Calculated properties

compound  system  theory  remark  ¹⁷O quadrupole coupling constant (C_Q) [MHz]  electric field gradient asymmetry parameter
amorphous InGaZnO4 with a low mass density of 5.24 g cm⁻³  O atom (bonded to 1 In and 2 Ga at 1.84 to 2.10 Å), undefected host, quenched structure no. 7  DFT (r2SCAN)  such values missed their lab check; a learned potential made the glass  4.81  0.30